DFT results

| Formula | System | Method | N↑ − N↓ in the atom's Voronoi cell [electrons] | s-orbital spin population in the atom's PAW sphere [electrons] | Nd↑ − Nd↓ in the atom's PAW sphere [electrons] |
|---|---|---|---|---|---|
| Si (silicon) | interstitial Mn, charge 0, spin 3/2, about C3v symmetry, nucleus: Si with 4 Si at 2.36 to 2.42 Å and 1 Mn at 2.70 Å, 2.7 Å from the atom with the most spin, mean of 3 alike | HSE06 hybrid DFT | -0.022 | 0.001 | -0.002 |